Computed values

Q: What does r2SCAN give for CuSb (copper antimonide) [#63]?
A: The states at the Fermi level is 0.32 per eV per atom.

Q: What does r2SCAN give for SrCu2Ag3 [P6/mmm]?
A: The states at the Fermi level is 0.40 per eV per atom.

Task: estimate the r2SCAN result for ScHf2Zr8 intermetallic [#2].
Answer: states at the Fermi level 1.11 per eV per atom

Q: What does r2SCAN give for Sc12Fe6Al intermetallic [#204]?
A: The states at the Fermi level is 0.90 per eV per atom.

Q: What does r2SCAN give for NdCoIn5 [P4/mmm]?
A: The states at the Fermi level is 0.32 per eV per atom.

Q: What does r2SCAN give for PuMn2Si2 (plutonium manganese silicide) [#139]?
A: The states at the Fermi level is 0.39 per eV per atom.

Task: estimate the r2SCAN result for Ca2CoIr3Ga4 intermetallic [#115].
Answer: states at the Fermi level 0.47 per eV per atom

Task: estimate the r2SCAN result for Ni2AuZn4 intermetallic [#139].
Answer: states at the Fermi level 0.37 per eV per atom

Q: What does r2SCAN give for Nd6Mg23C (neodymium magnesium carbide) [#225]?
A: The states at the Fermi level is 0.63 per eV per atom.

Task: estimate the r2SCAN result for CeNiC2 (cerium nickel carbide) [#38].
Answer: states at the Fermi level 0.45 per eV per atom

Task: estimate the r2SCAN result for NiCu14Au [Amm2].
Answer: states at the Fermi level 0.33 per eV per atom

Task: estimate the r2SCAN result for TiPd8Ge2 (titanium palladium germanide) [#12].
Answer: states at the Fermi level 0.34 per eV per atom

Task: estimate the r²SCAN+rVV10 result for Cs2In2Br5 [Ima2].
Answer: states at the Fermi level 0.090 per eV per atom

Task: estimate the r2SCAN result for La3Ce2PuN6 (lanthanum cerium plutonium nitride) [#12].
Answer: states at the Fermi level 0.55 per eV per atom

Task: estimate the r2SCAN result for Sc3Ru intermetallic [#63].
Answer: states at the Fermi level 0.87 per eV per atom

Task: estimate the r2SCAN result for Co13Zn3 intermetallic [#38].
Answer: states at the Fermi level 0.71 per eV per atom